Simulation summary

Within DFT-HSE06, an interstitial Zn atom (Zn_i) in cubic strontium titanate is found to have a Zn–O nearest-neighbour bond length for charge +2 of 1.94 Å.

An interstitial Zn atom (Zn_i) in tetragonal zirconia was studied in DFT-r2SCAN, where its Zn–O nearest-neighbour bond length for charge 0 equals 1.99 Å.

Within DD-RSH-CAM, an interstitial Zn atom (Zn_i) in dysprosium oxide (Ia-3) is found to have a Zn–O nearest-neighbour bond length for charge +2 of 1.90 Å, a Zn–O nearest-neighbour bond length for charge 0 of 1.93 Å, a Zn–O nearest-neighbour bond length for charge -1 of 2.02 Å and a Zn–O nearest-neighbour bond length for charge -2 of 2.04 Å.

Within DFT-r2SCAN, Zn replacing Ba (Zn_Ba) in tetragonal barium titanate (P4mm) (remark: the perfect host is probably unstable at 0 K; this charge state isn't settled) is found to have a Zn–O nearest-neighbour bond length for charge +4 of 1.99 Å and an off-centre displacement of the Zn atom at charge +4 of 1.09 Å.